DFT results

Q: What does HSE06 hybrid DFT give for Ge on Si's site in α-quartz SiO2 (P3221) (charge -1, spin 1/2, about C1 symmetry, nucleus: Ge with 4 O at 1.80 to 1.92 Å, part of the defect and with the most spin) (remark: a lower, rearranged state exists)?
A: The quadrupole coupling eQVzz/h of ⁷³Ge is 35.0 MHz, the field-gradient asymmetry η is 0.89, the net spin on the atom (in its Voronoi cell) is 0.455 electrons, the net s spin on the atom (in its PAW sphere) is 0.208 electrons, the net p spin on the atom (in its PAW sphere) is 0.093 electrons and the net d spin on the atom (in its PAW sphere) is 0.014 electrons.

Task: estimate the HSE06 hybrid DFT result for a B-for-Ge substitution in quartz-type GeO2 (charge +1, spin 1, about C1 symmetry, nucleus: Ge with 4 O at 1.72 to 1.83 Å, 4.13 Å from the atom with the most spin) (remark: a lower, rearranged state exists).
Answer: quadrupole coupling eQVzz/h of ⁷³Ge -41.1 MHz, field-gradient asymmetry η 0.49, net spin on the atom (in its Voronoi cell) -0.007 electrons, net s spin on the atom (in its PAW sphere) -0.004 electrons, net p spin on the atom (in its PAW sphere) -0.009 electrons and net d spin on the atom (in its PAW sphere) 0.003 electrons